First-principles data

r2SCAN+rVV10 run on Q³ α-cristobalite SiO2(101) surface (4.9 SiOH nm⁻²), band of the rock of CH3 bonded to Si (mixed with the antisymmetric Si-C stretch of CH3 bonded to Si; the 2nd highest in wavenumber of 3 such; 2 modes per cell) at the reacting site before the step O-SiMe3* + SiH2(NEt2)2 → O-SiH2(NEt2)* + SiMe3(NEt2) (earlier: SiMe3(NMe2) binds at O-H and loses NMe2 as HNMe2), in-plane cell area of 1.6 nm² (remark: not checked against measurements) finished: infrared intensity (per cell, field normal to the surface) = 0.1 km/mol